DFT results

When a single gas-phase pair of neutral Cl and Tc atoms (lowest electronic state found, relative to the separate atoms) is calculated with scalar-relativistic r2SCAN (remark: not checked against measurements; r2SCAN's free Tc atom has a configuration that isn't the lowest in CCSD(T)), the interaction energy (0.9 Å apart) is 177.9 eV, the interaction energy (1 Å apart) is 109.4 eV, the interaction energy (1.1 Å apart) is 69.03 eV, the interaction energy (1.2 Å apart) is 43.57 eV, the interaction energy (1.3 Å apart) is 27.22 eV and the interaction energy (1.4 Å apart) is 16.43 eV. When an isolated pair of neutral C and Ar atoms (lowest electronic state found, relative to the separate atoms) is calculated with scalar-relativistic ωB97M-V (remark: not checked against measurements), the interaction energy (1.4 Å apart) is 4.249 eV, the interaction energy (1.5 Å apart) is 2.879 eV, the interaction energy (1.6 Å apart) is 1.986 eV, the interaction energy (1.8 Å apart) is 0.954 eV, the interaction energy (2 Å apart) is 0.433 eV and the interaction energy (2.2 Å apart) is 0.171 eV. When a single gas-phase pair of neutral Rb and Bi atoms (lowest electronic state found, relative to the separate atoms) is calculated with scalar-relativistic Hartree-Fock (remark: not checked against measurements), the interaction energy (0.8 Å apart) is 729.0 eV, the interaction energy (0.9 Å apart) is 456.2 eV and the interaction energy (1 Å apart) is 294.5 eV. We ran scalar-relativistic ωB97M-V on a single gas-phase pair of neutral Ne and As atoms (lowest electronic state found, relative to the separate atoms) (remark: not checked against measurements) and found that its interaction energy (0.45 Å apart) is 909.0 eV, its interaction energy (0.5 Å apart) is 670.6 eV, its interaction energy (0.6 Å apart) is 392.3 eV, its interaction energy (0.7 Å apart) is 238.6 eV, its interaction energy (0.8 Å apart) is 142.5 eV and its interaction energy (0.9 Å apart) is 85.00 eV. When an isolated pair of neutral He and Br atoms (lowest electronic state found, relative to the separate atoms) is calculated with scalar-relativistic CCSD(T) (remark: not checked against measurements), the interaction energy (2.2 Å apart) is 0.261 eV, the interaction energy (2.4 Å apart) is 0.115 eV, the interaction energy (2.6 Å apart) is 0.045 eV and the interaction energy (2.8 Å apart) is 0.013 eV. When an isolated pair of neutral Ag and Os atoms (lowest electronic state found, relative to the separate atoms) is calculated with scalar-relativistic ωB97M-V (remark: not checked against measurements), the interaction energy (0.9 Å apart) is 423.8 eV and the interaction energy (1 Å apart) is 259.3 eV. When a single gas-phase pair of neutral Rb and Lu atoms (lowest electronic state found, relative to the separate atoms) is calculated with scalar-relativistic PBE0 (remark: not checked against measurements), the interaction energy (2.4 Å apart) is 1.842 eV, the interaction energy (2.6 Å apart) is 0.979 eV, the interaction energy (2.8 Å apart) is 0.475 eV, the interaction energy (3 Å apart) is 0.190 eV and the interaction energy (3.25 Å apart) is 0.038 eV. We ran scalar-relativistic ωB97M-V on a single gas-phase pair of neutral Ne and Ta atoms (lowest electronic state found, relative to the separate atoms) (remark: not checked against measurements) and found that its interaction energy (0.6 Å apart) is 578.7 eV and its interaction energy (0.7 Å apart) is 326.9 eV. When a single gas-phase pair of neutral Rb and Cs atoms (lowest electronic state found, relative to the separate atoms) is calculated with scalar-relativistic ωB97M-V (remark: not checked against measurements), the interaction energy (0.35 Å apart) is 7989.3 eV, the interaction energy (0.4 Å apart) is 5479.2 eV, the interaction energy (0.45 Å apart) is 3904.0 eV, the interaction energy (0.5 Å apart) is 2891.8 eV, the interaction energy (0.6 Å apart) is 1691.9 eV and the interaction energy (0.7 Å apart) is 1010.9 eV. We ran scalar-relativistic MP2 on a single gas-phase pair of neutral B and Sr atoms (lowest electronic state found, relative to the separate atoms) (remark: not checked against measurements) and found that its interaction energy (0.125 Å apart) is 8974.5 eV, its interaction energy (0.15 Å apart) is 6476.4 eV, its interaction energy (0.2 Å apart) is 3746.2 eV, its interaction energy (0.25 Å apart) is 2419.2 eV, its interaction energy (0.3 Å apart) is 1666.5 eV and its interaction energy (0.35 Å apart) is 1165.1 eV. We ran scalar-relativistic PBE0 on a single gas-phase pair of neutral H and As atoms (lowest electronic state found, relative to the separate atoms) (remark: not checked against measurements) and found that its interaction energy (0.25 Å apart) is 430.8 eV, its interaction energy (0.3 Å apart) is 281.0 eV, its interaction energy (0.35 Å apart) is 192.9 eV, its interaction energy (0.4 Å apart) is 138.3 eV, its interaction energy (0.45 Å apart) is 102.5 eV and its interaction energy (0.5 Å apart) is 77.70 eV. We ran scalar-relativistic MP2 on an isolated pair of neutral Mn and Tl atoms (lowest electronic state found, relative to the separate atoms) (remark: not checked against measurements; lacks spin-orbit coupling, which matters here) and found that its interaction energy (1.6 Å apart) is 17.55 eV, its interaction energy (1.8 Å apart) is 8.104 eV, its interaction energy (2 Å apart) is 3.733 eV, its interaction energy (2.2 Å apart) is 1.621 eV, its interaction energy (2.4 Å apart) is 0.561 eV and its interaction energy (2.6 Å apart) is 0.075 eV. When an isolated pair of neutral Mn and Hf atoms (lowest electronic state found, relative to the separate atoms) is calculated with scalar-relativistic ωB97M-V (remark: not checked against measurements; lacks spin-orbit coupling, which matters here), the interaction energy (1 Å apart) is 119.9 eV, the interaction energy (1.1 Å apart) is 70.64 eV, the interaction energy (1.2 Å apart) is 41.42 eV, the interaction energy (1.3 Å apart) is 23.93 eV, the interaction energy (1.4 Å apart) is 13.67 eV and the interaction energy (1.5 Å apart) is 7.949 eV. When a single gas-phase pair of neutral Ge and Cd atoms (lowest electronic state found, relative to the separate atoms) is calculated with scalar-relativistic r2SCAN (remark: not checked against measurements), the interaction energy (0.3 Å apart) is 9451.4 eV, the interaction energy (0.4 Å apart) is 4449.2 eV, the interaction energy (0.45 Å apart) is 3181.2 eV, the interaction energy (0.5 Å apart) is 2261.1 eV, the interaction energy (0.6 Å apart) is 1221.3 eV and the interaction energy (0.7 Å apart) is 718.8 eV. We ran scalar-relativistic CCSD(T) on an isolated pair of neutral As and Br atoms (lowest electronic state found, relative to the separate atoms) (remark: not checked against measurements) and found that its interaction energy (1.2 Å apart) is 58.13 eV, its interaction energy (1.3 Å apart) is 37.65 eV, its interaction energy (1.4 Å apart) is 23.74 eV, its interaction energy (1.5 Å apart) is 14.34 eV, its interaction energy (1.6 Å apart) is 8.048 eV and its interaction energy (1.8 Å apart) is 1.177 eV. When an isolated neutral Li–Li atom pair (lowest electronic state found, relative to the separate atoms) is calculated with scalar-relativistic r2SCAN (remark: not checked against measurements), the interaction energy (1.2 Å apart) is 3.906 eV, the interaction energy (1.3 Å apart) is 3.168 eV, the interaction energy (1.4 Å apart) is 2.519 eV, the interaction energy (1.5 Å apart) is 1.904 eV, the interaction energy (1.6 Å apart) is 1.370 eV and the interaction energy (1.8 Å apart) is 0.513 eV. When a single gas-phase pair of neutral Ca and Cs atoms (lowest electronic state found, relative to the separate atoms) is calculated with scalar-relativistic MP2 (remark: not checked against measurements), the interaction energy (0.4 Å apart) is 3436.4 eV, the interaction energy (0.45 Å apart) is 2509.5 eV, the interaction energy (0.5 Å apart) is 1874.4 eV, the interaction energy (0.6 Å apart) is 1064.4 eV, the interaction energy (0.7 Å apart) is 643.8 eV and the interaction energy (0.8 Å apart) is 417.5 eV. We ran scalar-relativistic LDA on a single gas-phase pair of neutral Ar and Zn atoms (lowest electronic state found, relative to the separate atoms) (remark: not checked against measurements) and found that its interaction energy (1.1 Å apart) is 52.44 eV, its interaction energy (1.2 Å apart) is 34.90 eV, its interaction energy (1.3 Å apart) is 23.25 eV, its interaction energy (1.4 Å apart) is 15.57 eV, its interaction energy (1.5 Å apart) is 10.52 eV and its interaction energy (1.6 Å apart) is 7.211 eV. When a single gas-phase pair of neutral Al and P atoms (lowest electronic state found, relative to the separate atoms) is calculated with scalar-relativistic r2SCAN (remark: not checked against measurements), the interaction energy (0.4 Å apart) is 952.2 eV, the interaction energy (0.45 Å apart) is 736.1 eV, the interaction energy (0.5 Å apart) is 549.4 eV, the interaction energy (0.6 Å apart) is 308.7 eV, the interaction energy (0.7 Å apart) is 183.4 eV and the interaction energy (0.8 Å apart) is 115.2 eV. When an isolated pair of neutral Tc and I atoms (lowest electronic state found, relative to the separate atoms) is calculated with scalar-relativistic CCSD(T) (remark: not checked against measurements; less sure, as one determinant describes the pair poorly), the interaction energy (2.4 Å apart) is -2.212 eV. When a single gas-phase pair of neutral Ge and Ru atoms (lowest electronic state found, relative to the separate atoms) is calculated with scalar-relativistic ωB97M-V (remark: not checked against measurements), the interaction energy (0.3 Å apart) is 8835.7 eV, the interaction energy (0.35 Å apart) is 5913.5 eV, the interaction energy (0.4 Å apart) is 4105.1 eV, the interaction energy (0.45 Å apart) is 2966.3 eV, the interaction energy (0.5 Å apart) is 2147.7 eV and the interaction energy (0.6 Å apart) is 1125.2 eV. When a single gas-phase pair of neutral Al and S atoms (lowest electronic state found, relative to the separate atoms) is calculated with scalar-relativistic PBE0 (remark: not checked against measurements), the interaction energy (0.9 Å apart) is 81.91 eV, the interaction energy (1 Å apart) is 55.74 eV, the interaction energy (1.1 Å apart) is 37.69 eV, the interaction energy (1.2 Å apart) is 24.44 eV, the interaction energy (1.3 Å apart) is 14.64 eV and the interaction energy (1.4 Å apart) is 7.643 eV. We ran scalar-relativistic CCSD(T) on an isolated pair of neutral Ge and Rh atoms (lowest electronic state found, relative to the separate atoms) (remark: not checked against measurements) and found that its interaction energy (1.5 Å apart) is 10.42 eV, its interaction energy (1.6 Å apart) is 4.471 eV, its interaction energy (1.8 Å apart) is -1.479 eV and its interaction energy (2 Å apart) is -3.415 eV. We ran scalar-relativistic PBE0 on an isolated pair of neutral O and Bi atoms (lowest electronic state found, relative to the separate atoms) (remark: not checked against measurements) and found that its interaction energy (0.5 Å apart) is 1064.5 eV, its interaction energy (0.6 Å apart) is 596.9 eV, its interaction energy (0.7 Å apart) is 349.9 eV and its interaction energy (0.8 Å apart) is 212.7 eV.